{"formula": "W (110), bare", "case": "MoCl5 adsorbed on a full inhibitor layer of pinacolborane (bound by HBpin → BC6H12O2* + ½ H2; 2.7 per nm²), at a gas pressure of 10 Pa, in a 1.48 nm² simulation cell", "xc": "transition-state theory on optB88-vdW//r2SCAN+rVV10", "remark": "not checked against measurements; each molecule is taken to wait as the bound ion; it binds more strongly between the inhibitors; the adsorbed precursor is ionized, so this holds only at about one per cell; with estimated vibrations", "log10 of the equilibrium fractional coverage by the intact molecule at 400 °C, ignoring reactions": 0.0}
{"formula": "low-cristobalite SiO2(101) carrying 4.9 surface-bound OCH3 species per nm²", "case": "tricarbonyl(trimethylenemethane)ruthenium adsorbed, at a gas pressure of 10 Pa, in a 1.63 nm² simulation cell", "xc": "transition-state theory on ωB97M-V//r2SCAN+rVV10", "remark": "not checked against measurements", "log10 of the equilibrium fractional coverage by the intact molecule at 250 °C, ignoring reactions": -8.4}
{"formula": "TiN(100) (clean surface)", "case": "diethylzinc adsorbed on a full inhibitor layer of butanethiol (bound by BuSH → C4H9S* + ½ H2; 5.6 per nm²), less one molecule per cell,, at a gas pressure of 10 Pa, in a 1.78 nm² simulation cell", "xc": "transition-state theory on rev-vdW-DF2//r2SCAN+rVV10", "remark": "not checked against measurements; the reference layer relaxed to a lower form; with estimated vibrations", "log10 of the equilibrium fractional coverage by the intact molecule at 250 °C, ignoring reactions": -9.6}
{"formula": "Ru (0001), bare", "case": "tris(acetylacetonato)ruthenium adsorbed, at a gas pressure of 10 Pa, in a 1.57 nm² simulation cell", "xc": "transition-state theory on r2SCAN+rVV10", "remark": "crowded by its periodic images; the adsorbed molecule has a nearly broken bond", "log10 of the equilibrium fractional coverage by the intact molecule at 250 °C, ignoring reactions": 0.0}
{"formula": "bare Cu(111)", "case": "TiI4 adsorbed, 0.88 nm² cell, gas at 10 Pa", "xc": "transition-state theory on optB88-vdW//r2SCAN+rVV10", "remark": "not checked against measurements", "log10 of the equilibrium fractional coverage by the intact molecule at 250 °C, ignoring reactions": 0.0}
{"formula": "Mo (110), bare", "case": "MoF6 adsorbed on a full inhibitor layer of butanethiol (bound by BuSH → C4H9S* + ½ H2; 5.9 per nm²), less one molecule per cell,, at a gas pressure of 10 Pa, in a 1.54 nm² simulation cell", "xc": "transition-state theory on optB88-vdW//r2SCAN+rVV10", "remark": "not checked against measurements; with estimated vibrations", "log10 of the equilibrium fractional coverage by the intact molecule at 400 °C, ignoring reactions": 0.0}
{"formula": "wurtzite CoO(0001) with 5.7 bridging OH per nm² (a model of cobalt's native oxide), carrying the product of Ru(EtCp)2 → C14H17Ru* + H* (by C-H scission, and then H2O leaves to the gas, taking the surface's OH with it)", "case": "H2 adsorbed, at a gas pressure of 10 Pa, in a 1.40 nm² simulation cell", "xc": "transition-state theory on r2SCAN+rVV10", "remark": "not checked against measurements; the precursor's own reaction is doubtful", "log10 of the equilibrium fractional coverage by the intact molecule at 250 °C, ignoring reactions": -7.3}
{"formula": "chlorinated m-HfO2(-111) (2.3 terminal Cl/nm², 6.9 bridging Cl/nm²)", "case": "aniline adsorbed, at a gas pressure of 10 Pa, in a 1.31 nm² simulation cell", "xc": "transition-state theory on rev-vdW-DF2//r2SCAN+rVV10", "remark": "not checked against measurements; includes the strain of a crowded layer", "log10 of the equilibrium fractional coverage by the intact molecule at 250 °C, ignoring reactions": -8.1}
{"formula": "amorphous Al2O3 with 7.2×10¹⁴ OH/cm²", "case": "diethylzinc adsorbed on a full inhibitor layer of aniline (bound by aniline + OH* → C6H6N* + H2O; 4.5 per nm²), at a gas pressure of 10 Pa, in a 1.11 nm² simulation cell", "xc": "transition-state theory on ωB97M-V//r2SCAN+rVV10", "remark": "not checked against measurements; one patch of a glass that a learned potential made; the slab has a lower form; with estimated vibrations", "log10 of the equilibrium fractional coverage by the intact molecule at 250 °C, ignoring reactions": -8.6}
{"formula": "hydroxylated monoclinic ZrO2 (-111) surface with a bridging OH density of 4.5 nm⁻²", "case": "tetrakis(dimethylamido)zirconium adsorbed on a full inhibitor layer of butanethiol (bound by BuSH + OH* → C4H9S* + H2O; 3.0 per nm²), less one molecule per cell,, at a gas pressure of 10 Pa, in a 1.33 nm² simulation cell", "xc": "transition-state theory on rev-vdW-DF2//r2SCAN+rVV10", "remark": "not checked against measurements; it binds more strongly between the inhibitors; with estimated vibrations", "log10 of the equilibrium fractional coverage by the intact molecule at 250 °C, ignoring reactions": -11.1}
{"formula": "θ-TaN(0001) with a complete NH layer occupying the sites of the next N layer", "case": "MoO2Cl2 adsorbed, at a gas pressure of 10 Pa, in a 0.89 nm² simulation cell", "xc": "transition-state theory on rev-vdW-DF2//r2SCAN+rVV10", "remark": "not checked against measurements; crowded by its periodic images; its electronic state is in doubt; the adsorbed molecule is an ion", "log10 of the equilibrium fractional coverage by the intact molecule at 250 °C, ignoring reactions": -6.3}
{"formula": "Pt (111), bare", "case": "MoO2Cl2 adsorbed on a full inhibitor layer of butylphosphonic acid (bound by BuPO3H2 → PC4H10O3* + ½ H2; 4.8 per nm²), less one molecule per cell,, at a gas pressure of 10 Pa, in a 1.67 nm² simulation cell", "xc": "transition-state theory on optB88-vdW//r2SCAN+rVV10", "remark": "not checked against measurements; the reference layer relaxed to a lower form; with estimated vibrations", "log10 of the equilibrium fractional coverage by the intact molecule at 400 °C, ignoring reactions": -0.3}
{"formula": "OH/H-terminated Si0.5Ge0.5(100) (Si-OH and Ge-H on every dimer, alternating from side to side along the row)", "case": "MoCl5 adsorbed on a full inhibitor layer of (dimethylamino)trimethylsilane (bound by SiMe3(NMe2) + H* → SiC3H9* + C2H7N; 3.3 per nm²), less one molecule per cell,, at a gas pressure of 10 Pa, in a 1.22 nm² simulation cell", "xc": "transition-state theory on rev-vdW-DF2//r2SCAN+rVV10", "remark": "not checked against measurements; an electron may have moved between the precursor and the surface; one random arrangement of the alloy; with estimated vibrations", "log10 of the equilibrium fractional coverage by the intact molecule at 400 °C, ignoring reactions": -5.9}
{"formula": "hydroxylated rutile SnO2(110), with 4.7 terminal OH and 4.7 bridging OH per nm²", "case": "MoCl5 adsorbed on a full inhibitor layer of (dimethylamino)trimethylsilane (bound by SiMe3(NMe2) + H* → SiC3H9* + C2H7N; 2.3 per nm²), less one molecule per cell,, 1.29 nm² cell, gas at 10 Pa", "xc": "transition-state theory on r2SCAN+rVV10", "remark": "not checked against measurements; sensitive to the slab's thickness; with estimated vibrations", "log10 of the equilibrium fractional coverage by the intact molecule at 400 °C, ignoring reactions": -2.8}